First-principles data

Crystal	Symmetry	Functional	Calculated band gap [eV]
KORb<sub>5</sub>STe	P4mm	GW (G0W0@HSE06)	2.20
Ba<sub>2</sub>O<sub>6</sub>PdZr	Fm-3m	TPSSh	2.21